Calculated properties

formula, symmetry, case, functional, remark, energy of substitution [eV]
K2LiNiF6, Fm-3m, "Sr_K defect, 1 in every 6 substituted", r²SCAN, doubtful, -5.2
Ti2Ga, I4/mmm, "Sn_Ga defect, 1 in every 9 substituted", GGA-PBEsol, -, 0.2
LaCu2BiO2Se2, P4mm, "In_Bi defect, 1 in every 4 substituted", GGA-PBEsol, -, 0.4
ScZr4N4, I4/m, "Y_Sc defect, 1 in every 4 substituted", SevenNet-0 (machine-learned potential), -, 0.5
WRuB4, P-6m2, "Mo_W defect, 1 in every 4 substituted", GGA-PBEsol, -, -0.1
ordered GaAs0.5Sb0.5, Pmn21, "Ge_Ga defect (site 3 of 4), 1 in every 16 substituted", vdW-DF2, doubtful: it includes the strain energy of another functional's geometry, 0.7
Ti3SiGe2, P63/mmc, "Nb_Ti defect (next to 6 Ge), 1 in every 18 substituted", HSE, -, 0.6
Zr2PtPdAl2, P-6m2, "Cu_Pd defect, 1 in every 6 substituted", r²SCAN, doubtful, 1.1
Ca4Cu3Al, Pmm2, "Pt substituting for Cu (site 1 of 3), 1 in 12", rev-vdW-DF2, doubtful: it includes the strain energy of another functional's geometry, -1.7
Ti3Nb2Ge3, P63/mcm, "Hf_Ti defect, 1 in every 12 substituted", r²SCAN, -, -0.2
Pb4SnS5, C2/m, "As_S defect (next to 5 Pb and 1 Sn), 1 in every 15 substituted", LDA, doubtful: it includes the strain energy of another functional's geometry, 1.0
cubic Laves phase TaCo2, -, "Al_Co defect, 1 in every 16 substituted", HSE, "doubtful: the cells may be in different spin or electronic states, so their differences needn't come from the stated change", -1.7
CsBeCl3, C2/m, "I_Cl defect (3-fold site), 1 in every 18 substituted", HSE, -, 1.2
CaNb2Ir2, I4/mmm, "Ta_Nb defect, 1 in every 10 substituted", r2SCAN+SOC, doubtful: it includes the strain energy of another functional's geometry, -0.1
Sc8P3S4O, R-3m, "Te_S defect (site 1 of 2), 1 in every 8 substituted", HSE, doubtful: this method may have relaxed the cell to another structure than the given one, 1.4
WIr2In, P4/mmm, "Al substituting for In, 1 in 8", GGA-PBEsol, -, -1.1
CaZr2TeO8, Cmmm, "Ba_Ca defect, 1 in every 4 substituted", GGA-PBEsol, -, 2.2
La6Ir2CoAu, R3, "Ru substituting for Ir (next to 1 Au and 6 La), 1 in 6", HSE, -, 1.1
TaPd3, P21/m, "Cu_Pd defect (site 4 of 4), 1 in every 24 substituted", r²SCAN, -, 0.7
BaSbSe2F, P21/c, "Na_Ba defect, 1 in every 8 substituted", r2SCAN+D4, -, 4.5
CrS2, R3m, "P_S defect (site 1 of 2), 1 in every 32 substituted", rVV10, -, 1.5
tetragonal VIr, -, "Mo_V defect, 1 in every 16 substituted", TM, doubtful: it includes the strain energy of another functional's geometry, 0.5
InGa2Al3P6, P1, "B_Ga defect, 1 in every 6 substituted", HSE, doubtful: it includes the strain energy of another functional's geometry, 1.3
SrMg2Pt, R3m, "Au_Pt defect, 1 in every 8 substituted", MACE-MPA-0 (machine-learned potential), -, 0.5
cryolite-type Na3VF6, -, "Hf_V defect, 1 in every 4 substituted", SOGGA, doubtful: it includes the strain energy of another functional's geometry, -3.5
Na2AcBiSe4, P2/m, "Ba_Ac defect, 1 in every 4 substituted", HSE, doubtful: it includes the strain energy of another functional's geometry, 2.6
BaCa2Au2, Cmc21, "Rb_Ba defect, 1 in every 6 substituted", PET-OMAD-S (machine-learned potential), -, 0.9
V3Si, C2, "Zn_Si defect, 1 in every 8 substituted", r²SCAN, -, 2.4
galena (PbS), Fm-3m, "Er substituting for Pb, 1 in 16", GGA-PBEsol, -, -3.2
HfTi4Al2C3, R3m, "Nb_Hf defect, 1 in every 4 substituted", r²SCAN, -, 0.0
ordered Cd0.25Hg0.75Se, I-42m, "In_Cd defect, 1 in every 4 substituted", PET-MAD-S 1.6 (machine-learned potential), -, -0.1
D019 MoIr3, -, "Y_Ir defect, 1 in every 18 substituted", LDA, doubtful: it includes the strain energy of another functional's geometry, 1.6